First-principles data

Ti6Sn2O (P-3m1), (10-10) surface, ending in TiSn over 2 Ti | r²SCAN | scalar surface stress ½ Tr f (positive if tensile): 2.2 N/m
tetragonal CaCoN(101) slab (P4_2/mmc, #131), top layer half a layer of Co, then Ca | r²SCAN | scalar surface stress ½ Tr f (positive if tensile): 1.4 N/m
monoclinic Zr2CO(010) slab (C2/c, #15), top layer O (out of Zr2CO), then Zr2C (out of Zr2CO) and Zr2CO | r²SCAN | scalar surface stress ½ Tr f (positive if tensile): 1.5 N/m
cubic Ir3Ge7(110) slab (Im-3m, #229), top layer half a layer of Ge, then IrGe | r²SCAN | scalar surface stress ½ Tr f (positive if tensile): 1.0 N/m
monoclinic Sb2S3(100) slab (C2/m, #12), top layer S, then SbS | r2SCAN+rVV10 | scalar surface stress ½ Tr f (positive if tensile): 0.0 N/m
hexagonal Y5Ge3C(10-10) slab (P6_3/mcm, #193), top layer Ge, then Y | r²SCAN | scalar surface stress ½ Tr f (positive if tensile): 0.3 N/m
SrNiSi3 (I4mm), (100) surface, ending in SrNiSi3 over SrNiSi3 | r²SCAN | scalar surface stress ½ Tr f (positive if tensile): 1.4 N/m
hexagonal Sc2O2S(0001) slab (P6_3/mmc, #194), top layer O, then Sc | r²SCAN | scalar surface stress ½ Tr f (positive if tensile): 5.4 N/m
orthorhombic Cu2CdSiS4(110) slab (Pmn2_1, #31), top layer CdS, then CuS | r²SCAN | scalar surface stress ½ Tr f (positive if tensile): -0.3 N/m
tetragonal Pd5GaAs(112) slab (P4/mmm, #123), top layer 2 Pd, then PdGaAs | r²SCAN | scalar surface stress ½ Tr f (positive if tensile): 1.5 N/m
rhombohedral Sr5Al9(01-12) slab (R-3m, #166), top layer Al, then Sr | r²SCAN | scalar surface stress ½ Tr f (positive if tensile): 1.0 N/m
monoclinic YSc3O(001) slab (P2_1/c, #14), top layer 0.5 Y (out of YSc), then Y0.5Sc (out of YSc), Sc2O, Sc2O, YSc, YSc and Sc2O | r²SCAN | scalar surface stress ½ Tr f (positive if tensile): 0.9 N/m
monoclinic La6SiSe2S3(100) slab (C2/m, #12), top layer La2SeS, then La2SiS | r2SCAN+rVV10 | scalar surface stress ½ Tr f (positive if tensile): 1.2 N/m
orthorhombic LaPdIn4(112) slab (Cmcm, #63), top layer In, then Pd | r²SCAN | scalar surface stress ½ Tr f (positive if tensile): 1.2 N/m
B2 OsAl(111) slab, top layer half a layer of Os, then Al | r²SCAN | scalar surface stress ½ Tr f (positive if tensile): 1.6 N/m
CsOH·3H2O (P21/c), (001) surface, ending in H over H | r2SCAN+rVV10 | scalar surface stress ½ Tr f (positive if tensile): 0.4 N/m
rhombohedral Sc4Ni2IrCu(0001) slab (R-3m, #166), top layer half a layer of Cu, then Sc | r²SCAN | scalar surface stress ½ Tr f (positive if tensile): 1.8 N/m
CaPd5P2 (Immm), (011) surface, ending in half a plane of Ca over Pd | r²SCAN | scalar surface stress ½ Tr f (positive if tensile): 1.3 N/m
tetragonal VTe4(110) slab (P4/mcc, #124), top layer Te, then Te and V | r2SCAN+rVV10 | scalar surface stress ½ Tr f (positive if tensile): 0.0 N/m
rhombohedral Sc6NbO12(21-34) slab (R-3, #148), top layer O, then Sc6NbO10 | r²SCAN | scalar surface stress ½ Tr f (positive if tensile): 1.1 N/m
hcp Ru(10-10) slab (P6_3/mmc, #194), top layer Ru, then Ru | r²SCAN | scalar surface stress ½ Tr f (positive if tensile): 2.8 N/m
NbS2 (R-3m), (10-110) surface, ending in half a plane of S over Nb | r2SCAN+rVV10 | scalar surface stress ½ Tr f (positive if tensile): 0.0 N/m
NdZn2 (Imma), (011) surface, ending in NdZn over Zn | r²SCAN | scalar surface stress ½ Tr f (positive if tensile): 1.1 N/m
hexagonal MoAl5(11-20) slab (P6_322, #182), top layer 3 Al, then Mo2Al4 | r²SCAN | scalar surface stress ½ Tr f (positive if tensile): 1.2 N/m